Calculated properties

## clean Pd(111) surface, recoil ejection of Pd from the surface, E_recoil = 5.729 eV, directed along the outward normal, on the topmost Pd (9 Pd–Pd bonds to the slab), A_cell = 0.79 nm², T = 0 K, single run
r2SCAN molecular dynamics results
local magnetic moment in the atomic spheres of the Pd at 159.88 fs: 0.18 μB
local magnetic moment in the atomic spheres of the Pd at 207.88 fs: 0.17 μB